hexagonal Co₂NbAl (space group P6₃/mmc), (101̄1) slab by r2SCAN meta-GGA -> work function 4.28 eV
Mn4Co4Ni4GeSi3 (space group P4mm) by r2SCAN meta-GGA -> energy of formation -0.44 eV/atom
KFe11O17 (space group P63/mmc) by r2SCAN+U -> largest atomic moment 3.97 μB, magnetisation 0.00 T, lead of parallel spins over the best other order -250 meV per magnetic atom
TlGa2(BO3)3 (space group Cc) by r2SCAN+rVV10 -> density-of-states mass of the electrons 0.59 mₑ, density-of-states mass of the holes 6.97 mₑ, electrons' least distance to the next band, among the states near their edge 1.46 eV, electron mass in the lightest direction 0.48 mₑ, electron mass in the heaviest direction 0.95 mₑ, distance from the electrons' edge to the other spin's 0.00 eV
Sn3O4 (space group P42/mbc) by r2SCAN meta-GGA -> calculated least direct gap 1.94 eV
tetragonal RuCuAl₂ (space group P4/mmm) by r2SCAN meta-GGA -> volume 13.1 Å³/atom
tetragonal Y₂V₂Si₃O₁₂ (space group I4̄2d) by r2SCAN+U+rVV10 -> volume 11.3 Å³/atom
hexagonal Hf₂ZrNbMoC₅ (space group P6₃mc) by r2SCAN meta-GGA -> energy of formation -0.80 eV/atom